With SCAN, we obtain for Al₆As₂PSb₃ in Cm a V/N of 25.5 Å^3/atom.